With DFT-PBEsol, we obtain for a neutral Ti vacancy in Ba4Ti2PtO10 (Cmce) (34-atom cell) an average outward displacement of the defect's nearest neighbors of 0.169 Å and a maximum host-atom displacement of 0.545 Å.